Calculated properties

| Formula | Symmetry | Theory | Result |
|---|---|---|---|
| Na2VOF4 | C2/c | r²SCAN+U | mean on-site force constant Φii of Na 55 N/m; mean on-site force constant Φii of V 593 N/m; mean on-site force constant Φii of O 288 N/m; mean on-site force constant Φii of F 119 N/m |
| ordered RuAs0.5P1.5 | Pm | r²SCAN | energy above the convex hull 14 meV per atom; E_coh per atom 4.89 eV per atom; density 6.76 g cm⁻³ |